compound & space group & case & method & ΔE_sub [eV] \\
\hline
In2ZrSe3 & P21/m, No. 11 & Sb(Se) (3-fold site), substitution level 1/12 & rVV10 & 1.91 \\
MoNiCu2 & P4mm & Pt substituting for Ni, 1 in 8 & r2SCAN+rVV10 & -0.53 \\